Calculations on CdZn2Te3 (space group Cc) with r2SCAN+rVV10 yield a shear elastic modulus of 20.4 GPa, an elastic modulus of 53.7 GPa, a Poisson ratio of 0.32, a mass per unit volume of 5.75 g/cm3, a bulk modulus (K) of 48.7 GPa and a universal elastic anisotropy index of 0.77.
Calculations on Li3CaMnN3 (space group R-3) with r²SCAN yield a shear elastic modulus of 71.3 GPa, an elastic modulus of 171 GPa, a Poisson ratio of 0.20, a mass per unit volume of 3.04 g/cm3, a bulk modulus (K) of 92.7 GPa and a universal elastic anisotropy index of 0.10.
Calculations on Na2TiO3 (space group C2/c) with r²SCAN yield a shear elastic modulus of 35.9 GPa, an elastic modulus of 93.2 GPa, a Poisson ratio of 0.30, a mass per unit volume of 2.96 g/cm3, a bulk modulus (K) of 75.3 GPa and a universal elastic anisotropy index of 2.1. When Na2TiO3 (phase not stated) is measured, the density is 3.19 g/cm³.
Calculations on Ag3TaF8 (space group C2/c) with r²SCAN yield a shear elastic modulus of 6.1 GPa, an elastic modulus of 17.8 GPa, a Poisson ratio of 0.45, a mass per unit volume of 6.64 g/cm3, a bulk modulus (K) of 47.0 GPa and a universal elastic anisotropy index of 10.
With r2SCAN+rVV10, we obtain for BaGa4Te7 (space group Pmn21) a shear elastic modulus of 12.2 GPa, an elastic modulus of 31.3 GPa, a Poisson ratio of 0.28, a mass per unit volume of 5.53 g/cm3, a bulk modulus (K) of 23.8 GPa and a universal elastic anisotropy index of 0.92.
Calculations on VNi9Al2 (space group P4/mmm) with r²SCAN yield a shear elastic modulus of 108 GPa, an elastic modulus of 277 GPa, a Poisson ratio of 0.29, a mass per unit volume of 8.04 g/cm3, a bulk modulus (K) of 216 GPa and a universal elastic anisotropy index of 0.94.
Calculations on Zr2Ni3Pt3 (space group Pmmm) with r²SCAN yield a shear elastic modulus of 95.5 GPa, an elastic modulus of 249 GPa, a Poisson ratio of 0.30, a mass per unit volume of 13.3 g/cm3, a bulk modulus (K) of 213 GPa and a universal elastic anisotropy index of 0.19.
Calculations on Cr2FeNi9 (space group P4/mmm) with r²SCAN yield a shear elastic modulus of 105 GPa, an elastic modulus of 268 GPa, a Poisson ratio of 0.27, a mass per unit volume of 8.67 g/cm3, a bulk modulus (K) of 196 GPa and a universal elastic anisotropy index of 0.84.
Calculations on SrRu2Ge2B (space group P4/mmm) with r²SCAN yield a shear elastic modulus of 89.9 GPa, an elastic modulus of 219 GPa, a Poisson ratio of 0.22, a mass per unit volume of 7.46 g/cm3, a bulk modulus (K) of 122 GPa and a universal elastic anisotropy index of 0.52.
Calculations on LaPdIrO6 (space group P-31c) with r²SCAN yield a shear elastic modulus of 45.4 GPa, an elastic modulus of 124 GPa, a Poisson ratio of 0.36, a mass per unit volume of 7.27 g/cm3, a bulk modulus (K) of 142 GPa and a universal elastic anisotropy index of 0.83.
Calculations on Ca2CoNi3Ge4 (space group P-4m2) with r²SCAN yield a shear elastic modulus of 48.9 GPa, an elastic modulus of 127 GPa, a Poisson ratio of 0.30, a mass per unit volume of 6.25 g/cm3, a bulk modulus (K) of 103 GPa and a universal elastic anisotropy index of 0.35.
Calculations on LiBiF6 (space group R-3) with r²SCAN yield a shear elastic modulus of 18.9 GPa, an elastic modulus of 43.0 GPa, a Poisson ratio of 0.14, a mass per unit volume of 5.18 g/cm3, a bulk modulus (K) of 18.1 GPa and a universal elastic anisotropy index of 1.2.